Calculated properties

| Crystal | Symmetry | System | Method | Energy relative to the unstrained cell [meV/atom] | Mean in-plane stress, positive in tension [GPa] |
|---|---|---|---|---|---|
| 1T-HfSe$_{2}$ | - | -1.5% biaxial strain parallel to (0001), zero out-of-plane strain | DFT-LDA | 5.521 | -2.099 |
| Y3Si6N11 | P4bm | -0.75% biaxial strain in the (110) plane | PET-MAD-S 1.6 (machine-learned potential) | 1.541 | -2.781 |